DFT results

## reaction Ir(acac)(CO)2* → Ir(CH3C(O)CC(CH3)O)(CO)2* + H* on Ir(111) precovered with 7.4 O per nm², 1.61 nm² cell, acac: acetylacetonate
rev-vdW-DF2 results
remark: this method missed its lab check on clean surfaces' barriers
transition-state energy relative to the adsorbed reactant: 1.23 eV
TS energy vs. gas-phase reactant: -0.23 eV
ΔEa,app (covered − clean), with gas-phase reference states: 1.73 eV

## the reaction CH3N(CH2)CH2C(CH3)(O)O* → CH3N(CH2)CH2* + CH3C(O)O* on Cu(111)
rev-vdW-DF2 results
remark: this method missed its lab check
transition-state energy relative to the adsorbed reactant: 0.56 eV

## Ti(HBr)(NH)* → Ti(NH)* + HBr* on N/Ti-terminated TiN(100)
optB88-vdW//rev-vdW-DF2 results
remark: the same calculation in rev-vdW-DF2 missed its lab check; freeing the products takes more than this barrier; a reactant or product has no intact minimum
transition-state energy relative to the adsorbed reactant: 0.39 eV

## dissociation step *Mo(CH3)Cl → *MoCl + *CH3 on the (110) facet of Mo
r²SCAN+rVV10//rev-vdW-DF2 results
remark: the same calculation in rev-vdW-DF2 missed its lab check
transition-state energy relative to the adsorbed reactant: 0.77 eV

## the reaction CHCCHCC* → CHCC* + CHC* on Al/Ir-terminated IrAl(110)
rev-vdW-DF2 results
remark: this method missed its lab check
transition-state energy relative to the adsorbed reactant: 2.19 eV

## the reaction (CH3)3CNH2* → (CH3)3CNH* + H* on Si-terminated Mo5Si3(110)
rev-vdW-DF2 results
remark: this method missed its lab check
transition-state energy relative to the adsorbed reactant: 0.74 eV
TS energy vs. gas-phase reactant: -0.30 eV

## the reaction SiClN(C(CH3)(NCH3))(CH3)* → Me-amd* + SiCl* on Si-terminated CoSi2(111), Me-amd: N,N'-dimethylacetamidinate
RPBE//rev-vdW-DF2 results
transition-state energy relative to the adsorbed reactant: 1.27 eV

## loss of one H atom from adsorbed CH3CH2CH2 to the surface, forming CH3CHCH2* and H*, on Al-terminated RuAl(100)
RPBE//rev-vdW-DF2 results
transition-state energy relative to the adsorbed reactant: 1.17 eV